First-principles data

Formula, Case, Functional, Remark, "Minimum segregation energy over all sites, relative to the most stable bulk Ir site (negative if bound) [eV]"
W solute at the Ir Σ5(310)[001] STGB (fcc), 1.07 at/nm² of solute, GGA-PBEsol, the same calculation in r2SCAN missed its lab check, -0.31